DFT-PBEsol run on tetragonal Mg2 Se4 Si1 (I-42m, No. 121) finished: volume = 26.4 Å³/atom